First-principles data

Crystal	Symmetry	Functional	Result
ordered Cd0.2Mg0.8O	Cm	PET-OMat-S (machine-learned potential)	shear modulus (Hill average) 42.67 GPa; Young's modulus (Hill average) 113.1 GPa
ordered CoNiGe0.75Si1.25	Pm	MACE-MPA-0 (machine-learned potential)	shear modulus (Hill average) 75.74 GPa; Young's modulus (Hill average) 197.3 GPa
ordered ZnS0.5Te0.5	R3m	DFT-PBE	shear modulus (Hill average) 25.51 GPa; Young's modulus (Hill average) 65.87 GPa; elastic constant C11 90.34 GPa; elastic constant C12 33.91 GPa; elastic constant C13 30.41 GPa
InB3Sb4	Pm	PET-MAD-S 1.6 (machine-learned potential)	shear modulus (Hill average) 45.38 GPa; Young's modulus (Hill average) 112.9 GPa